Simulation summary

According to HSE06 on r2SCAN geometries, an O atom (bonded to 2 Ga and 1 Zn; 3.79 Å from the defect) at interstitial H (charge +1; as a hydroxyl; nearest metals Zn at 2.5 Å, Ga at 2.5 Å, Zn at 2.5 Å, Ga at 2.7 Å and Zn at 3.0 Å) in low-density amorphous InGaZnO$_4$ (5.53 g/cm³) (remark: such values missed their lab check; a learned potential made the glass) has a quadrupole coupling C_Q of ¹⁷O of 4.79 MHz.